{"formula": "D024 TiNi₃ (0001)", "case": "10.3 Å slab", "xc": "MEAM (force field)", "γ_surf [J m-2]": 2.10}